DFT results

4H-SiC(0001), with one H on each top Si atom, after adsorbing 6.1 HF per nm², 0.98 nm² cell | r2SCAN+rVV10 (remark: a rebuilt layer, which a real surface needn't reach; from a provisional projection; on the hexagonally stacked one of this polytype's two terraces) | mean C–Si back-bond ICOHP on the unmodified surface (bonds that stay intact, surface C later lifted and bonded to 1 added H): -7.02 eV | ⟨ICOHP⟩ of intact C–Si back bonds after modification (lifted surface C carrying 1 added H): -7.04 eV